Computed values

TM run on KAgInCl6 (C2), (100) surface, 13.8 Å film finished: ionization potential (IP) = 6.49 eV
PBEsol+DMFT run on A15 V3Au, Lu substituting for Au, substitution level 1/8 finished: maximum long-time d-shell magnetic moment in the paramagnetic phase = 0.506 μB, maximum equal-time d-shell moment = 2.001 μB